Calculated properties

Compound; Space group; Functional; Result
GaIn4Ba2Ge3; P-4m2, no. 115; r²SCAN; "minimum In–Ge interatomic distance 2.73 Å; minimum In–Ga interatomic distance 2.83 Å; minimum Ba–Ga interatomic distance 3.57 Å"
TlInF3; I4/mmm; r²SCAN; "minimum In–F interatomic distance 2.11 Å; minimum Tl–F interatomic distance 2.82 Å"
MgAgZn3; P21/m; r²SCAN; "minimum Zn–Zn interatomic distance 2.49 Å; minimum Ag–Zn interatomic distance 2.61 Å; minimum Mg–Zn interatomic distance 2.74 Å"
magnesium telluride; Cmcm, no. 63; r²SCAN+rVV10; minimum Mg–Te interatomic distance 2.82 Å
Ga6RuLa2; Fm-3m, no. 225; r²SCAN; "minimum Ru–Ga interatomic distance 2.55 Å; minimum La–Ga interatomic distance 3.18 Å"
RuCaAsF; P4/nmm, no. 129; r²SCAN; "minimum Ca–F interatomic distance 2.36 Å; minimum Ru–As interatomic distance 2.42 Å"
TaRu2Au; P4/mmm; r²SCAN; "minimum Ru–Au interatomic distance 2.75 Å; minimum Ta–Ru interatomic distance 2.75 Å"
Cr2BeSe4; Fd-3m, no. 227; r²SCAN; "minimum Be–Se interatomic distance 2.27 Å; minimum Cr–Se interatomic distance 2.53 Å"
CeCm5N6; C2/m, no. 12; r²SCAN; "minimum Ce–N interatomic distance 2.47 Å; nearest-neighbour distance d(Cm–N) 2.51 Å"
SnNb3B2; P63/mmc, no. 194; r²SCAN; "minimum Nb–B interatomic distance 2.24 Å; minimum Nb–Sn interatomic distance 2.96 Å"
Cu2La5Ge; I4/mcm, no. 140; r²SCAN; "minimum Cu–Cu interatomic distance 2.83 Å; minimum La–Cu interatomic distance 3.04 Å; minimum La–Ge interatomic distance 3.26 Å"
Hf11N12; P-1, no. 2; r²SCAN; minimum Hf–N interatomic distance 2.18 Å
TiVW4; C2/m; r²SCAN; "minimum W–W interatomic distance 2.67 Å; minimum V–W interatomic distance 2.70 Å; minimum Ti–W interatomic distance 2.73 Å"
Nb2Sc4Si3C3; C2/c, no. 15; r²SCAN; "minimum Nb–C interatomic distance 2.13 Å; minimum Sc–C interatomic distance 2.30 Å; minimum Si–Si interatomic distance 2.56 Å"
Ag5Sc; P-62m, no. 189; r²SCAN; "minimum Ag–Ag interatomic distance 2.90 Å; minimum Sc–Ag interatomic distance 2.92 Å"
RuAgCs2Cl6; Fm-3m, no. 225; r²SCAN+rVV10; "minimum Ru–Cl interatomic distance 2.39 Å; minimum Ag–Cl interatomic distance 2.68 Å; minimum Cs–Cl interatomic distance 3.59 Å"